First-principles data

## ilmenite-type LiAsO3 (R-3)
r²SCAN with the gap of HSE06, with independent particles results
largest principal value of the long-wavelength refractive index n_∞: 1.82
Wemple–DiDomenico oscillator energy: 12.4 eV

## pyrochlore yttrium dititanate
r²SCAN with the gap of HSE06, with independent particles results
largest principal value of the long-wavelength refractive index n_∞: 2.18
Wemple–DiDomenico oscillator energy: 8.1 eV

## β-NaFeO2-type magnesium silicon nitride, gap: HSE06
r²SCAN with the gap of HSE06, with independent particles results
largest principal value of the long-wavelength refractive index n_∞: 1.98
Wemple–DiDomenico oscillator energy: 10.3 eV

## Sn5W8O22 (P63/m, #176)
r²SCAN with the gap of HSE06, with independent particles results
largest principal value of the long-wavelength refractive index n_∞: 2.64
Wemple–DiDomenico oscillator energy: 5.2 eV

## Ba3CaTiWO9 (P63mc, #186)
r²SCAN with the gap of HSE06, with independent particles results
largest principal value of the long-wavelength refractive index n_∞: 2.03
Wemple–DiDomenico oscillator energy: 8.9 eV

## Mg3ZnO4 (Pm-3m, #221)
r²SCAN with the gap of HSE06, with independent particles results
largest principal value of the long-wavelength refractive index n_∞: 1.79
Wemple–DiDomenico oscillator energy: 11.3 eV

## AgSbS2 (silver antimony disulfide) (Pnma, #62)
r²SCAN with the gap of HSE06, with independent particles results
largest principal value of the long-wavelength refractive index n_∞: 3.25
Wemple–DiDomenico oscillator energy: 4.1 eV

## Sr2ScNbO6 (P21/c)
r²SCAN with the gap of HSE06, with independent particles results
largest principal value of the long-wavelength refractive index n_∞: 2.06
Wemple–DiDomenico oscillator energy: 8.7 eV